First-principles data

- Y2SnTe4 (C2/m), (001) surface, 13.5 Å film: HSE12s+SOC E_vac − E_VBM 5.32 eV
- KIrS2, (11-20) film, about 11 Å thick (on the ordered crystal's own axes): GGA-PBEsol E_vac − E_VBM 3.41 eV
- PtS2 (Pbca), isolated sheet, 2 ML: vdW-DF-cx E_vac − E_VBM 5.55 eV
- CaMgF4 (C2/c), (001) surface, 7.8 Å film: GAM E_vac − E_VBM 7.46 eV